First-principles data

Formula & Space group & Theory & Result \\
\hline
orthorhombic Au$_{2}$Br$_{5}$ClCs$_{2}$ & Fmm2 & r²SCAN & calculated minimum direct band gap 0.848 eV \\
trigonal S$_{4}$SnTi & P3m1 & HSE06 & calculated energy band gap 1.11 eV \\